| crystal | case | method | remark | electric quadrupole coupling constant C_Q of the O-17 nucleus [MHz] | η (EFG) |
|---|---|---|---|---|---|
| a-InGaZnO4 model prepared by cooling at 270 K/ps | O atom (bonded to 1 In and 2 Ga; 3.90 Å from the defect) at an O vacancy holding one H (charge -1; as H on metal; the missing O was bonded to 1 In and 3 Zn; nearest metals In at 1.6 Å, In at 1.8 Å, Zn at 2.0 Å, Zn at 3.6 Å and In at 3.9 Å) | r2SCAN | such values missed their lab check; a learned potential made the glass; metals trap two of the electrons, and in HSE06 such forms are almost never as stable as charge +1; includes a lasting rearrangement of the glass | 5.34 | 0.83 |